HSE06 gives AgNi2IO6 [R3, #146] (+2% biaxial strain in the (0001) plane, other dimensions held) (remark: not the ground state) a mean distance to the nearest neighbour of 1.972 Å, a shortest distance from Ni to its first shell of neighbours of 2.043 Å and a longest distance from Ni to its first shell of neighbours of 2.241 Å.

r2SCAN gives the cadmium tin telluride CdSnTe2 [P4/mmm, #123] (on the lattice of PbSnTe2) a mean distance to the nearest neighbour of 3.226 Å and a mean distance from the Cd site to its 6 nearest neighbours of 3.229 Å.

HSE06 gives MgZn4STe4 [I-4m2] (+4.5% uniaxial strain along [110], other dimensions held) a mean distance to the nearest neighbour of 2.639 Å, a shortest distance from Zn to its first shell of neighbours of 2.495 Å and a longest distance from Zn to its first shell of neighbours of 2.689 Å.

rev-vdW-DF2 gives Mo2Pt2Se5Te3 [Pm] (on the lattice of Hf2Pt2Se5Te3) a mean distance to the nearest neighbour of 2.591 Å and a mean distance from the Mo site to its 8 nearest neighbours of 2.774 Å.

r2SCAN gives the scandium ruthenium arsenide ScRu2As2 [I4/mmm, #139] (on the lattice of ScRu2P2) a mean distance to the nearest neighbour of 2.436 Å and a mean distance from the As site to its 5 nearest neighbours of 2.304 Å.

r2SCAN predicts that orthorhombic AgCNS [Pnnm, #58] (+3% biaxial strain in the (001) plane, other dimensions held) has a mean distance to the nearest neighbour of 1.545 Å, a shortest distance from S to its first shell of neighbours of 1.650 Å and a longest distance from S to its first shell of neighbours of 1.650 Å.

r2SCAN gives WHf2VO8 [P2/m] (on the lattice of WTi2VO8) a mean distance to the nearest neighbour of 1.945 Å and a mean distance from the Hf site to its 6 nearest neighbours of 2.024 Å.

HSE06 gives ordered Cs1.5Rb0.5KAs [P3m1, #156] (on the lattice of Cs3RbK2Sb2) a mean distance to the nearest neighbour of 3.757 Å and a mean distance from the As site to its 11 nearest neighbours of 3.953 Å.

HSE06 gives the indium gallium aluminum phosphide InGaAl5P7 [R3m, #160] (+2% biaxial strain in the (0001) plane, other dimensions held) a mean distance to the nearest neighbour of 2.395 Å, a shortest distance from P to its first shell of neighbours of 2.370 Å and a longest distance from P to its first shell of neighbours of 2.570 Å.

r2SCAN gives cobalt metagermanate [Cmcm, #63] (on the lattice of MnGeO3) a mean distance to the nearest neighbour of 1.933 Å and a mean distance from the Co site to its 8 nearest neighbours of 2.308 Å.

r2SCAN predicts that W2PtAl3 intermetallic [R-3m, #166] (on the lattice of Ta2PtAl3) has a mean distance to the nearest neighbour of 2.586 Å and a mean distance from the W site to its 16 nearest neighbours of 3.015 Å.

PBEsol gives ordered Mg0.25Cd0.75Se0.75Te0.25 [P3m1, #156] (on the lattice of MgZn3Se3Te) a mean distance to the nearest neighbour of 2.498 Å and a mean distance from the Cd site to its 4 nearest neighbours of 2.556 Å.

r2SCAN predicts that In4NAsBi2 [P3m1, #156] (on the lattice of In4NAsSb2) has a mean distance to the nearest neighbour of 2.517 Å and a mean distance from the Bi site to its 4 nearest neighbours of 2.820 Å.

HSE06+D3 gives C4H20B4Cl2N2O6 [P-1, #2] (+2.4% uniaxial strain along [010], other dimensions held) a mean distance to the nearest neighbour of 1.153 Å, a shortest distance from H to its first shell of neighbours of 0.981 Å and a longest distance from H to its first shell of neighbours of 1.089 Å.

r2SCAN gives WC-type NbN [P-6m2] (+3% shear strain between [11-20] and [1-100]) a mean distance to the nearest neighbour of 2.217 Å, a shortest distance from N to its first shell of neighbours of 2.217 Å and a longest distance from N to its first shell of neighbours of 2.244 Å.

r2SCAN predicts that Pt2Cu3 intermetallic [I4/mmm, #139] (on the lattice of Au2Cu3) has a mean distance to the nearest neighbour of 2.604 Å and a mean distance from the Pt site to its 14 nearest neighbours of 2.812 Å.